First-principles data

compound  space group  case  theory  remark  result
SrZn<sub>2</sub>As<sub>2</sub>  P-3m1, #164  vacant strontium site  r²SCAN with HSE06 band edges  -  (0/−) thermodynamic transition level above the valence band edge 0.01 eV; (0/−) thermodynamic transition level below the conduction band edge 1.13 eV; (−/2−) thermodynamic transition level above the valence band edge 0.06 eV; (−/2−) thermodynamic transition level below the conduction band edge 1.08 eV
Ca<sub>2</sub>V<sub>2</sub>O<sub>7</sub>  C2/m, #12  interstitial hydrogen  HSE06  -  (+/0) thermodynamic transition level above the valence band edge 3.03 eV; (+/0) thermodynamic transition level below the conduction band edge 1.75 eV
molybdite (MoO<sub>3</sub>)  -  oxygen self-interstitial  HSE06  -  (2+/+) thermodynamic transition level above the valence band edge 0.15 eV; (2+/+) thermodynamic transition level below the conduction band edge 3.39 eV; (+/0) thermodynamic transition level above the valence band edge 1.84 eV; (+/0) thermodynamic transition level below the conduction band edge 1.70 eV; (0/2−) thermodynamic transition level above the valence band edge 3.13 eV; (0/2−) thermodynamic transition level below the conduction band edge 0.41 eV
corundum-type In2O3  R-3c  O vacancy  DD-RSH-CAM  further charges may be stable  (2+/+) thermodynamic transition level above the valence band edge 3.27 eV; (2+/+) thermodynamic transition level below the conduction band edge 0.44 eV; (+/0) thermodynamic transition level above the valence band edge 3.36 eV; (+/0) thermodynamic transition level below the conduction band edge 0.34 eV
BiTaO<sub>4</sub>  Pnna, #52  tin replacing bismuth  HSE06  further charges may be stable  (+/−) thermodynamic transition level above the valence band edge 1.93 eV; (+/−) thermodynamic transition level below the conduction band edge 2.52 eV
4H-SiC  P6<sub>3</sub>mc, #186  pair made of interstitial fluorine and chlorine replacing carbon  r2SCAN  at or just beyond a band edge in HSE06  (−/2−) thermodynamic transition level above the valence band edge 2.79 eV
La<sub>3</sub>MgAlS<sub>7</sub>  P6<sub>3</sub>, #173  magnesium on the aluminum site  HSE06  -  (+/−) thermodynamic transition level above the valence band edge 0.60 eV; (+/−) thermodynamic transition level below the conduction band edge 2.77 eV
wurtzite AlN  P63mc  Li on Al's site next to O on N's site  HSE06  -  (+/0) thermodynamic transition level above the valence band edge 0.53 eV; (+/0) thermodynamic transition level below the conduction band edge 5.07 eV; (0/−) thermodynamic transition level above the valence band edge 1.23 eV; (0/−) thermodynamic transition level below the conduction band edge 4.36 eV